compound & space group & system & theory & remark & result \\
\hline
In2SeS & Pm & Pm order with 61% unlike pairs & HSE06@PBE & - & calculated band gap E$_g$ 1.19 eV \\
K$_3$NbO$_8$ & I$\bar{4}$2m, #121 & - & DFT-PBEsol & - & directionally averaged hole effective mass (harmonic mean) 3.478 m_0 \\
HAsTe$_3$ & R$\bar{3}$, #148 & pressurized to 1 GPa & PBE+D4 & - & density of electronic states g(E) within roughly 0.2 eV on either side of the Fermi level 0.451 states/eV per atom \\
SnO2 & I4/m & +1.6% uniaxial strain along [001] & DFT-PBE & - & strain energy per atom 2.634 meV/atom; uniaxial tensile stress (negative in compression) 3.435 GPa \\
Bi$_6$TeSe$_5$ & P3m1, #156 & - & GFN1-xTB (tight binding) & - & lowest ω$_{opt}$(Γ) (< 0 if imaginary) 11.28 cm⁻¹ \\
HfZr$_2$TiO$_8$ & Cmm2, #35 & -3% isotropic strain within the (001) plane & DFT (r2SCAN) & - & atomic volume 11.7 A^3/atom \\
Al$_8$C$_4$S$_3$O & R3m, #160 & +0.5% isotropic strain within the (0001) plane & PET-OMat-S (machine-learned potential) & - & strain energy per atom 0.679 meV/atom; average in-plane normal stress (+ tensile, − compressive) 1.430 GPa \\
B5AlN6 & R3 & +2% uniaxial strain along [0001], other dimensions held & HSE06@PBE & - & calculated E$_g$^dir 7.008 eV \\
GaAlN$_2$ & F$\bar{4}$3m, #216 & - & PBE+D3(BJ) & - & calculated band gap E$_g$ 2.64 eV \\
GaAlPSb & Pmm2, #25 & - & DFT-PBE & - & atomic volume 25.4 A^3/atom \\
WMo$_3$S$_8$ & Pmm2, #25 & +1% isotropic strain within the (010) plane & GFN1-xTB (tight binding) & doubtful: it relaxed to a cell whose proportions differ from the given one's by over 8% & directionally averaged hole effective mass (harmonic mean) 0.900 m_0; strain energy per atom 2.150 meV/atom; average in-plane normal stress (+ tensile, − compressive) 1.935 GPa \\
TlSr$_2$AsCl$_2$ & P$\bar{6}$m2, #187 & cell parameters taken from KSr$_2$AsCl$_2$ & DFT-PBEsol & - & ⟨d$_{NN}$⟩ 3.110 angstrom; average nearest-neighbor distance at the 6-coordinate Tl site 3.241 angstrom \\
KLaZr$_2$O$_6$ & I$\bar{4}$2m, #121 & - & SevenNet-l3i5 (machine-learned potential) & - & atomic volume 14.3 A^3/atom \\
LiAsWO$_6$ & Imma, #74 & - & PET-MAD-S 1.6+D3(BJ) (machine-learned potential) & - & K$_0$ 139 GPa \\
NbTi$_3$C$_4$ & R$\bar{3}$m, #166 & +1% isotropic strain within the (0001) plane & DFT (LDA) & - & unit cell dimension a 3.083 angstrom; c-axis length 29.60 angstrom; crystallographic density D$_x$ 5.818 g/cm3; ⟨d$_{NN}$⟩ 2.158 angstrom; shortest Ti–X distance (X in the first shell) 2.146 angstrom; longest Ti–neighbour distance in the first coordination sphere 2.168 angstrom \\
InAlNSb & P3m1, #156 & +1% axial strain in the [0001] direction & PET-OMat-S (machine-learned potential) & - & atomic volume 22.3 A^3/atom \\